First-principles data

When gaseous AsH(NEt2)2 (name: bis(diethylamino)arsine) is calculated with binary-encounter-Bethe (BEB) theory on G0W0 levels//ωB97X-D3(BJ) (remark: not checked against measurements), the total ionisation cross section σ_ion for 50 eV electrons is 32.1 Å², the total ionisation cross section σ_ion for 70 eV electrons is 33.6 Å², the total ionisation cross section σ_ion for 100 eV electrons is 32.4 Å², the total ionisation cross section σ_ion for 200 eV electrons is 25.3 Å², the total ionisation cross section σ_ion for 500 eV electrons is 14.6 Å² and the total ionisation cross section σ_ion for 1000 eV electrons is 8.83 Å².
We ran HISS on a tungsten dopant on a silicon site in 3C-silicon carbide (net magnetization 1 μB (q = +1), 2 μB (q = 0)) (remark: this method missed its lab check) and found that its trap level E_t − E_v (+/0) is 1.97 eV and its trap depth E_c − E_t (+/0) is 0.78 eV. Experiment gives SiC (4H, P63mc) a defect level below the conduction band of 1.45 eV (for W, deep donor (+/0), approximate optical photoionization threshold, photo-induced absorption threshold).
When the decomposition of *HCOOH to *HCO and *OH on CO-modified Ru(10-15) (CO coverage 8.9 nm⁻²) (1.35 nm² surface supercell) is calculated with optB88-vdW//rev-vdW-DF2 (remark: the same calculation in rev-vdW-DF2 missed its lab check on clean surfaces' barriers; the layer rearranges into a higher form than its reference, and a lower one may exist; the barrier may be too high, as the path starts above the reactants' lowest state; the search may have missed a lower arrangement of the layer), the E_a from the adsorbed reactant is 1.10 eV and the transition-state energy relative to the separately adsorbed products is 1.24 eV.
We ran r2SCAN+rVV10 on the 6-cation-layer CeO2(100) slab (fluorite, Fm-3m) in vacuum (1 O per face in a 29 Å² surface unit cell, each replaced with 2 F) (remark: not checked against measurements) and found that its ECoN in cation layer 1 from the surface (mean of both sides) is 6.5, its ECoN in cation layer 2 from the surface (mean of both sides) is 7.8 and its ECoN in cation layer 3 from the surface (mean of both sides) is 8.0.
When a vacuum-separated Hf0.5Zr0.5O2 (111) slab containing 2 cation planes and constructed from the non-centrosymmetric orthorhombic structure (space group Pca2_1) (polar axis: c, ordering: alternate Hf and Zr planes, cell area: 45 Å², adsorbed per face: 4 H2O/cell, positive-to-negative face transfer: 1 H⁺/cell) is calculated with r2SCAN on r2SCAN+rVV10 geometries (remark: not checked against measurements; some molecules are loosely bound and turn easily; sensitive to the arrangement of H), the vacuum level on the side the polarization points toward minus that on the opposite side is 0.77 eV.
When the second transition state for NH3-assisted hydrolysis of the Si–Ge bond in the SiGe cluster model Si(GeH3)2(OH)-GeH3 in aqueous solution (3 further explicit waters, etchant at 1 mol/L, direct path with no adduct; at this point: H transfer) is calculated with ωB97M-V/SMD//B3LYP-D4, the IAO-derived charge of the silicon center is 1.11 e and the intrinsic atomic orbital (IAO) charge of the departing germanium is -0.10 e.
We ran LAK on r2SCAN+rVV10 geometries on the 2H polytype of WS2 (P63/mmc) with selenium replacing 6.25% of the sulfur (2.3×10²¹ dopant atoms per cm³) (layered crystal in bulk form, neutral dopant superlattice, r2SCAN+rVV10 cell parameters of the undoped host, SOC excluded) (remark: not checked against measurements) and found that its theoretical forbidden energy gap of the dopant-free host is 1.193 eV and its theoretical minimum filled-to-empty band gap E_gap of the doped material across the Brillouin-zone sampling points is 1.157 eV.
We ran PBEsol ΔSCF on r2SCAN+rVV10 geometries on a Cl atom (in Cl2Si; bonded to Si; accepting an H bond from O; Cl-Si 2.19 Å) of the adsorbed product of the step O-H* + O-SiCl3* → (O)2SiCl2* + HCl (earlier: SiCl4 binds at O-H and loses Cl as HCl) on hydroxylated (0001) surface of α-Al2O3 with a bridging OH density of 15.3 nm⁻² (0.73 nm⁻² coverage) (remark: not checked against measurements; the product may have lower forms) and found that its Cl 2p3/2 core-level shift (CLS) from the line of Cl bound to Si in gas-phase SiCl4 is -3.28 eV.
We ran ωB97M-V//ωB97X-D3(BJ) on the reactant complex of the gas-phase protolysis Ti(N(CH3)2)2Cl2 + HCOOH → Ti(N(CH3)2)(HCOO)Cl2 + HN(CH3)2 (in the singlet electronic state) (remark: not checked against measurements) and found that its enthalpy at 298 K with respect to the infinitely separated reactants is -40.7 kJ/mol.
We ran PBEsol on r2SCAN geometries on calcium diffusion via vacancies in trigonal Al3Ni2 (space group P-3m1, no. 164) (Ni-site species + V_Ni pair, chemical-potential range cut off by elemental precipitation or spontaneous vacancies, stability against other compounds not imposed) (remark: the same calculation in r2SCAN missed its lab check; an upper bound; diffusion in real samples may be far faster) and found that its activation energy for diffusion including vacancy formation in the nickel-rich limit is 2.90 eV and its activation energy for diffusion including vacancy formation in the aluminum-rich limit is 1.35 eV.
We ran HSE06 ΔSCF on r2SCAN geometries on a hydroxyl's O at interstitial H (charge -1; with two electrons trapped on metals) in amorphous In-Ga-Zn oxide (In:Ga:Zn = 2:1:2) (remark: a learned potential made the glass; without the cell's charged background, about 0.2 eV higher per unit of positive charge; most sites may ionize in a larger cell; some sites aren't minima in HSE06; most sites include a lasting rearrangement of the glass; most sites are probably less stable than at charge +1) and found that its ΔE_B(O 1s) averaged over the 6 sites with a first coordination shell of 1 In and 2 Zn, measured from the mean O value in the film without defects is 0.98 eV.
When the reaction Co(EtCp)2* → Co(EtCp)* + (EtCp)* on Si-terminated CoSi2(111) precovered with 2.7 N(CH3)2 per nm² (1.49 nm² surface supercell) is calculated with RPBE//rev-vdW-DF2 (remark: the reactant is unbound in this method, so this means little), the E_a from the adsorbed reactant is 2.94 eV.